DFT results

PBEsol gives SrPb3Zr4Se12 (space group Pm) a harmonic average of the effective mass of holes over crystal directions of 0.464 mₑ.
OFR2 gives NaMg2AlS4 (space group I-42m) (remark: doubtful) a harmonic average of the effective mass of holes over crystal directions of 1.989 mₑ.
PBEsol+D3 predicts that BaBiSbO4 (space group C2/m) has a harmonic average of the effective mass of holes over crystal directions of 1.300 mₑ.
rVV10 gives HfZrS2Se2 (space group C2/m) a harmonic average of the effective mass of holes over crystal directions of 0.567 mₑ.
TASK predicts that K3NaH4S4 (space group P1) (remark: doubtful) has a harmonic average of the effective mass of holes over crystal directions of 4.352 mₑ.
LDA predicts that SnGe3Se4S4 (space group P1) has a harmonic average of the effective mass of holes over crystal directions of 0.524 mₑ.
r2SCAN-L gives a sheet of CaSn2Br6 (space group C2/m) (1 layer) a harmonic average of the effective mass of holes over crystal directions of 1.993 mₑ.
PBEsol gives RbNaCdO2 (space group C2/c) a harmonic average of the effective mass of holes over crystal directions of 1.165 mₑ, a G_H of 9.58 GPa, a Hill-averaged Young's modulus of 27.03 GPa, a Poisson's ratio (Voigt–Reuss–Hill average) of 0.411, a longitudinal sound speed in the polycrystalline material of 3.675 km s⁻¹ and a polycrystalline transverse sound velocity of 1.431 km s⁻¹.
rev-vdW-DF2 predicts that a sheet of In3Ga3Se4Te2 (space group Cm) (2 layers) has a harmonic average of the effective mass of holes over crystal directions of 1.881 mₑ.
LDA predicts that Cs2KRhCl6 (space group Fm-3m) has a harmonic average of the effective mass of holes over crystal directions of 3.729 mₑ.
PBEsol predicts that Ca5MgSe6 (space group P-62m) has a harmonic average of the effective mass of holes over crystal directions of 0.397 mₑ.
PBEsol gives Cd6S5Se (space group Cm) a harmonic average of the effective mass of holes over crystal directions of 0.294 mₑ.
r2SCAN+D3(BJ) predicts that La2GeI2 (space group P-3m1) (remark: doubtful) has a harmonic average of the effective mass of holes over crystal directions of 0.961 mₑ.
PBEsol gives Ga2Al3SbP4 (space group Cm) a harmonic average of the effective mass of holes over crystal directions of 0.299 mₑ and an enthalpy of mixing ΔH_mix from the Cm end members Ga2Al3Sb5 and Ga2Al3P5 of 18.32 meV atom⁻¹.
HSE06 predicts that SrCaNCl (space group R3m) (remark: doubtful) has a harmonic average of the effective mass of holes over crystal directions of 2.691 mₑ.
r2SCAN+rVV10 gives In3GaSe4 (space group Cm) a harmonic average of the effective mass of holes over crystal directions of 0.235 mₑ.
MS1 gives NaAg2Cl3 (space group I4/mmm) a harmonic average of the effective mass of holes over crystal directions of 0.794 mₑ.
HSE06 gives Cs2CdGeSO3 (space group P1) (remark: doubtful) a harmonic average of the effective mass of holes over crystal directions of 2.724 mₑ.
r²SCAN gives BaSr3Ca4Sn4 (space group Pm) a harmonic average of the effective mass of holes over crystal directions of 0.395 mₑ and an enthalpy of mixing ΔH_mix from the Pnma end members BaCaSn and SrCaSn of 2.962 meV atom⁻¹.
HISS gives Mg2Zn3S4Se (space group Imm2) (remark: doubtful) a harmonic average of the effective mass of holes over crystal directions of 0.583 mₑ.
r²SCAN gives CaMg3O8 (space group R-3) a harmonic average of the effective mass of holes over crystal directions of 1.629 mₑ and an enthalpy of mixing ΔH_mix from the Pa-3 end members MgO2 and CaO2 of 12.89 meV atom⁻¹.
r²SCAN predicts that Pb6STeSe4 (space group Cm) (remark: doubtful) has a harmonic average of the effective mass of holes over crystal directions of 0.143 mₑ.
SOGGA predicts that Li2BaSiTe4 (space group I-42m) has a harmonic average of the effective mass of holes over crystal directions of 0.505 mₑ.
WC predicts that Y3Sc3In2N8 (space group P2/m) has a harmonic average of the effective mass of holes over crystal directions of 0.405 mₑ.
TASK gives K3Na3Cd3Sn2PbS12 (space group C2) a harmonic average of the effective mass of holes over crystal directions of 1.309 mₑ and a median optical transition energy of 7.343 eV.
r2SCAN+D3(BJ) predicts that a two-dimensional structure of InGa2Te2Se (space group Cm) (1L) has a harmonic average of the effective mass of holes over crystal directions of 0.481 mₑ.
AK13 predicts that barium yttrium oxide (space group Fd-3m) has a harmonic average of the effective mass of holes over crystal directions of 1.641 mₑ.
SG4 gives Ba2MgAsSb (space group Cmc21) a harmonic average of the effective mass of holes over crystal directions of 0.296 mₑ.
TASK predicts that BeHgS2 (space group I-42d) has a harmonic average of the effective mass of holes over crystal directions of 0.635 mₑ.
PBEsol gives MgIn2S2Te2 (space group C2) (remark: doubtful) a harmonic average of the effective mass of holes over crystal directions of 0.250 mₑ.
MGGAC gives TiMnIrSn (space group F-43m) a harmonic average of the effective mass of holes over crystal directions of 0.419 mₑ.
r²SCAN predicts that zinc carbodiimide (space group I-42d) (remark: doubtful) has a harmonic average of the effective mass of holes over crystal directions of 1.710 mₑ.